LaPtGa2Al (Imm2) by DFT (r2SCAN) => plasma frequency ωp 4.57 eV, rms band velocity at the Fermi level 5.92 ×10⁵ m/s, ρλ 14.8 ×10⁻¹⁶ Ω m², lowest plasma frequency ωp 3.94 eV, ωp,max 4.88 eV, best-axis ρλ 13.2 ×10⁻¹⁶ Ω m²
BaAu2Sn2 (P4/nmm, no. 129) by DFT (r2SCAN) => plasma frequency ωp 4.89 eV, rms band velocity at the Fermi level 7.74 ×10⁵ m/s, ρλ 16.5 ×10⁻¹⁶ Ω m², lowest plasma frequency ωp 3.54 eV, ωp,max 5.44 eV, best-axis ρλ 13.2 ×10⁻¹⁶ Ω m²
MnCuAu2 (P4/mmm, no. 123) by DFT (r2SCAN) => plasma frequency ωp 7.55 eV, rms band velocity at the Fermi level 10.5 ×10⁵ m/s, ρλ 9.53 ×10⁻¹⁶ Ω m², lowest plasma frequency ωp 7.42 eV, ωp,max 7.80 eV, best-axis ρλ 8.98 ×10⁻¹⁶ Ω m²
SrCaPd (P21/m) by r²SCAN+rVV10 => plasma frequency ωp 2.79 eV, rms band velocity at the Fermi level 4.43 ×10⁵ m/s, ρλ 30.6 ×10⁻¹⁶ Ω m², lowest plasma frequency ωp 2.54 eV, ωp,max 3.06 eV, best-axis ρλ 26.6 ×10⁻¹⁶ Ω m²